Calculated properties

Q: What does HSE06 on r2SCAN geometries give for an O atom (bonded to 3 Ga; to 2 Ga without the defect; 2.97 Å from the defect) at an O vacancy (charge 0; the missing O was bonded to 3 Ga; nearest metals Ga at 1.4 Å, Ga at 1.5 Å, Ga at 2.1 Å, Ga at 3.2 Å and Ga at 3.3 Å) in amorphous gallium zinc oxide with an atomic Ga:Zn ratio of 5:1 (remark: such values missed their lab check; a learned potential made the glass)?
A: The ¹⁷O QCC (C_Q) is 6.36 MHz.

Task: estimate the LAK on r2SCAN geometries result for an O atom (bonded to 2 In and 1 Zn; 3.50 Å from the defect) at an O vacancy holding two H (charge +2; as one H on metal and a hydroxyl; the missing O was bonded to 1 In and 3 Zn; nearest metals Zn at 1.9 Å, In at 1.9 Å, Zn at 2.0 Å, Zn at 3.1 Å and Zn at 3.2 Å) in low-density amorphous structure of InGaZnO₄ at 4.75 grams per cubic centimetre (remark: such values missed their lab check; a learned potential made the glass).
Answer: ¹⁷O QCC (C_Q) -4.21 MHz